r2SCAN+U predicts that orthorhombic FeAlF<sub>6</sub> in Imma has a formation energy of -3.23 eV per atom.
r2SCAN meta-GGA gives tetragonal K<sub>2</sub>AlH<sub>5</sub> in P4/mmm a formation energy of -0.32 eV per atom.
r2SCAN+U+rVV10 predicts that trigonal MnSiTeO<sub>6</sub> in P312 has a formation energy of -2.01 eV per atom.
r2SCAN meta-GGA gives tetragonal Zr<sub>2</sub>FeH<sub>2</sub> in I4/mmm a formation energy of -0.37 eV per atom.
r2SCAN meta-GGA gives tetragonal PbPtF<sub>4</sub> in I4/mcm a formation energy of -1.88 eV per atom.
r2SCAN meta-GGA predicts that cubic Tl<sub>2</sub>HfF<sub>6</sub> in Fm-3m has a formation energy of -3.11 eV per atom.
r2SCAN meta-GGA gives tetragonal Hf<sub>2</sub>Rh<sub>4</sub>GaSb in P4/mmm a formation energy of -0.85 eV per atom.
r2SCAN meta-GGA gives tetragonal ThNiB<sub>4</sub> in P4/mmm a formation energy of -0.64 eV per atom.
r2SCAN meta-GGA predicts that tetragonal NaCuZnTe<sub>2</sub> in I-4m2 has a formation energy of -0.50 eV per atom.
r2SCAN meta-GGA gives hexagonal TaMnP in P-62m a formation energy of -0.75 eV per atom.
r2SCAN+rVV10 gives NaBa3Rh in P63/mmc a formation energy of -0.15 eV per atom.
r2SCAN meta-GGA gives monoclinic Li<sub>2</sub>Eu<sub>2</sub>BiSb in P2<sub>1</sub>/m a formation energy of -1.04 eV per atom.
r2SCAN+rVV10 gives orthorhombic Th<sub>3</sub>Pt<sub>3</sub>As<sub>4</sub> in Imm2 a formation energy of -1.18 eV per atom.
r2SCAN meta-GGA gives monoclinic LiMnOF<sub>2</sub> in Cc a formation energy of -2.65 eV per atom.
DFT (PBE) predicts that tetragonal CsTl<sub>2</sub>VS<sub>4</sub> in I-42m has a formation energy of -0.82 eV per atom.
r2SCAN meta-GGA predicts that monoclinic Lu<sub>2</sub>NbO<sub>5</sub>(OH) in Pc has a formation energy of -3.16 eV per atom.